DFT results

r²SCAN run on Mo4TcSiB2 [I4/mcm, tetragonal] finished: shear elastic modulus = 135 GPa, E-modulus = 351 GPa
r2SCAN+U run on WMo7O24 [R3, rhombohedral] finished: shear elastic modulus = 27 GPa, E-modulus = 64 GPa
r²SCAN run on Th3V4O16 [P21, monoclinic] finished: shear elastic modulus = 43 GPa, E-modulus = 114 GPa
PBEsol run on Hf2Ru4CdTe [I41/amd, tetragonal] finished: shear elastic modulus = 98 GPa, E-modulus = 256 GPa
r2SCAN+rVV10 run on 2H epsilon-gallium selenide finished: shear elastic modulus = 20 GPa, E-modulus = 49 GPa
r²SCAN run on chalcopyrite CuBTe2 finished: shear elastic modulus = 47 GPa, E-modulus = 116 GPa
r²SCAN run on Li2CuVSe2S2 [Pmn21] finished: shear elastic modulus = 13 GPa, E-modulus = 34 GPa
r²SCAN run on Be7SiN6 [Pmm2, orthorhombic] finished: shear elastic modulus = 199 GPa, E-modulus = 466 GPa